{"compound": "W₂IrCu", "space_group": "Fmmm, No. 69", "method": "r²SCAN+SOC", "cell volume per atom [Å3/atom]": 14}